{"formula": "monoclinic Sc2SSe2", "sg": "C2/m, No. 12", "xc": "DFT-PBEsol", "ΔEf [eV per atom]": -1.81}
{"formula": "orthorhombic silver indium sulfide (AgInS2)", "sg": "Pmn21, No. 31", "xc": "DFT (LDA)", "remark": "doubtful: it includes the strain energy of another functional's geometry", "ΔEf [eV per atom]": -0.40}